Crystal; Symmetry; Case; Functional; Remark; Result
Fe4C; P-43m; constrained to the Fe4N lattice; AM05; -; "electronic density of states near the Fermi level (within about 0.2 eV) 1.009 states/eV per atom; spin polarization around the Fermi energy -62.67 %; maximum local spin moment 2.105 μ_B"
MnFe2; P-3m1; -; GGA-PBE; -; "electronic density of states near the Fermi level (within about 0.2 eV) 1.568 states/eV per atom; ⟨vF⟩ 3.054 10⁵ m/s"
Ca2AgSn; Amm2; ε_biax = +1.2% in the (100) plane; GGA-PBEsol; doubtful: the k-mesh, or the interpolation on it, may be too coarse; "electronic density of states near the Fermi level (within about 0.2 eV) 0.559 states/eV per atom; ⟨vF⟩ 4.193 10⁵ m/s"
Er2CuAl3; R-3m; -0.8% [0001] uniaxial strain; DFT-LDA; -; "electronic density of states near the Fermi level (within about 0.2 eV) 3.922 states/eV per atom; spin polarization around the Fermi energy -86.99 %; maximum local spin moment 2.401 μ_B; strain energy per atom 0.553 meV atom⁻¹; uniaxial stress (tension positive) -0.992 GPa"
InGa3N3As; Amm2; -; r2SCAN+D3(BJ)-ATM; -; electronic density of states near the Fermi level (within about 0.2 eV) 0.056 states/eV per atom
FeNiB2; Amm2; -2% [010] uniaxial strain; GGA-PBEsol; -; "electronic density of states near the Fermi level (within about 0.2 eV) 0.458 states/eV per atom; ⟨vF⟩ 2.814 10⁵ m/s; spin polarization around the Fermi energy 5.92 %; maximum local spin moment 0.711 μ_B; strain energy per atom 2.261 meV atom⁻¹; uniaxial stress (tension positive) -4.445 GPa"
Hg2AsF; P-6m2; ε_biax = -0.75% in the (0001) plane; PBE+D3(BJ); -; "electronic density of states near the Fermi level (within about 0.2 eV) 0.257 states/eV per atom; ⟨vF⟩ 6.071 10⁵ m/s"
Ru7Pt; P4/mmm; -; WC; -; "electronic density of states near the Fermi level (within about 0.2 eV) 1.991 states/eV per atom; maximum local spin moment 0.001 μ_B"
InSbTe3; Immm; -; GGA-PBE; doubtful; electronic density of states near the Fermi level (within about 0.2 eV) 0.400 states/eV per atom
InAlO3; Pm-3m; -; GGA-PBE; -; electronic density of states near the Fermi level (within about 0.2 eV) 0.224 states/eV per atom
MnFeNi6; P4/mmm; ε_biax = +3.6% in the (110) plane; GGA-PBE; -; "electronic density of states near the Fermi level (within about 0.2 eV) 0.671 states/eV per atom; spin polarization around the Fermi energy -42.82 %; maximum local spin moment 3.656 μ_B"
hcp Zn; P63/mmc; at 6 GPa; vdW-DF-cx; -; "electronic density of states near the Fermi level (within about 0.2 eV) 0.169 states/eV per atom; ⟨vF⟩ 14.59 10⁵ m/s"
NaGaSeTe; -; sheet, constrained to the InGaSeTe lattice; GGA-PBEsol; -; electronic density of states near the Fermi level (within about 0.2 eV) 1.089 states/eV per atom
L12 Pt3Mn; Pm-3m; on the lattice of Pt3Zn; GGA-PBE; -; "electronic density of states near the Fermi level (within about 0.2 eV) 0.812 states/eV per atom; spin polarization around the Fermi energy 21.46 %; isotropic shear modulus μ (Hill approximation) 91.46 GPa; E_Hill 240.4 GPa; C11 302.8 GPa; C12 171.8 GPa"
InBAsSb; R3m; -; DFT-LDA; -; "electronic density of states near the Fermi level (within about 0.2 eV) 0.366 states/eV per atom; ⟨vF⟩ 8.927 10⁵ m/s"
V2SnSiH2; Pmm2; constrained to the V2SnGeH2 lattice; GGA-PBE; -; electronic density of states near the Fermi level (within about 0.2 eV) 0.530 states/eV per atom